Computed values

Compound & System & Theory & Remark & Initial-state In 1s binding-energy shift (relative to its element's mean in the defect-free film) [eV] & Initial-state In 1s binding-energy shift (relative to the same atom without the defect) [eV] \\
\hline
a-In-Ga-O (cation ratio In:Ga = 3:1) & In atom (bonded to 5 O; 3.69 Å from the defect) at an O vacancy holding one H (charge +1; as H on metal; the missing O was bonded to 2 In and 2 Ga; nearest metals Ga at 2.0 Å, In at 2.1 Å, Ga at 2.3 Å, In at 2.7 Å and Ga at 3.3 Å) & DFT-r2SCAN & not checked against measurements; a learned potential made the glass; without the cell's charged background, about 0.2 eV higher per unit of positive charge; with the core hole its sign may differ & -0.04 & 0.06 \\
amorphous InGaZnO$_{4}$ cooled from the melt at 3 K/ps & In atom (with a share of the trapped electrons; neighbours O at 2.13, 2.21, 2.24, 2.27 and 2.47 Å; nearest metal In at 2.84 Å; 5.51 Å from the defect) at an O vacancy holding one H (charge -1; as H on metal; the missing O was bonded to 1 In, 1 Ga and 2 Zn; nearest metals Zn at 1.6 Å, Zn at 1.9 Å, Ga at 2.2 Å, In at 2.6 Å and Ga at 3.0 Å) & DFT-r2SCAN & not checked against measurements; a learned potential made the glass; metals trap two of the electrons, and in HSE06 such forms are almost never as stable as charge +1; without the cell's charged background, about 0.2 eV higher per unit of positive charge; with the core hole its sign may differ & -0.03 & -0.15 \\
amorphous phase of In-Ga-Zn-O with 4:1:1 cation stoichiometry & In atom (bonded to 5 O; to 6 O without the defect; 2.85 Å from the defect) at an O vacancy holding one H (charge -1; as H on metal; the missing O was bonded to 3 In and 1 Zn; nearest metals Ga at 1.7 Å, In at 1.7 Å, In at 2.5 Å, In at 2.9 Å and Zn at 3.2 Å) & DFT-r2SCAN & not checked against measurements; a learned potential made the glass; metals trap two of the electrons, and in HSE06 such forms are almost never as stable as charge +1; without the cell's charged background, about 0.2 eV higher per unit of positive charge; with the core hole its sign may differ & 0.36 & 0.19 \\
In$_{2}$O$_{3}$ (amorphous) & In atom (bonded to 5 O; 3.76 Å from the defect) at an O vacancy holding two H (charge +2; as one H on metal and a hydroxyl; the missing O was bonded to 4 In; nearest metals In at 2.1 Å, In at 2.5 Å, In at 2.8 Å, In at 2.9 Å and In at 3.5 Å) & DFT-r2SCAN & not checked against measurements; a learned potential made the glass; without the cell's charged background, about 0.2 eV higher per unit of positive charge; with the core hole its sign may differ & -0.06 & 0.03 \\